Computed values

[rev-vdW-DF2] atomic Cl adsorbed on Ru/Si-terminated CsCl-type RuSi(110) precovered with 16.5 Ru per nm², in-plane cell area 0.97 nm² (remark: the surface itself rearranges; the program warned about an electronic state): nearest-neighbour Cl_ads–Ru_surf distance = 2.32 Å